Q: What does DFT-r2SCAN give for the phosphorus interstitial (P_i) in LiTaO2 (lithium tantalum oxide) [P63/mmc, #194] (remark: may include the filling of a band)?
A: The binding energy of a single interstitial P atom is -6.01 eV.

Q: What does DFT-PBEsol give for the phosphorus interstitial (P_i) in Ni5B2 (nickel boride) [C2/c, #15] (remark: with one B atom pushed out of its site)?
A: The binding energy of a single interstitial P atom is 0.34 eV and the partial atomic volume of a single added P atom is 13.2 Å^3.

Q: What does DFT-r2SCAN give for interstitial P in MoPt3Si4 [Pnma] (remark: with the framework broken)?
A: The binding energy of a single interstitial P atom is -3.92 eV.

Task: estimate the DFT-r2SCAN result for the phosphorus interstitial (P_i) in Sc5TaN6 (scandium tantalum nitride) [C2/m, #12] (remark: with one N atom pushed out of its site).
Answer: binding energy of a single interstitial P atom -6.37 eV and partial atomic volume of a single added P atom 23.5 Å^3